DFT results

| Compound | System | Theory | Remark | Result |
|---|---|---|---|---|
| a-SiO2 with a surface OH coverage of 4.1 per nm² | reaction O-H* + MoOF4 → O-MoOF3* + HF at a full inhibitor layer of acetic acid (bound by AcOH + OH* → C2H3O2* + H2O; 3.4 per nm²), less one molecule per cell,, surface cell area 1.45 nm², p = 10 Pa | transition-state theory on ωB97M-V//r²SCAN+rVV10 | not checked against measurements; one patch of a glass that a learned potential made; the slab has a lower form; with estimated vibrations | log10 k_fwd (k_fwd in s⁻¹, adsorbed reactant) at 400 °C 4.1 |
| amorphous Si3N4 surface with 4.3 NH2 nm⁻² and 4.3 NH nm⁻² | reaction [CHO2]* + Ru(EtCp)2 → EtCp* + [CHO2]Ru(EtCp) (Ru(EtCp)2 = bis(ethylcyclopentadienyl)ruthenium) at a full inhibitor layer of HCOOH (bound by HCOOH + NH2* → CHO2* + NH3; 4.3 per nm²), surface cell area 1.16 nm², p = 10 Pa | transition-state theory on ωB97M-V//r²SCAN+rVV10 | not checked against measurements; a higher saddle may lie on the way; from a constrained structure, not a true saddle; its edge-sharing tetrahedra may be unusually reactive; one patch of a glass that a learned potential made; the slab has a lower form; with estimated vibrations | log10 k_fwd (k_fwd in s⁻¹, adsorbed reactant) at 250 °C -30.7 |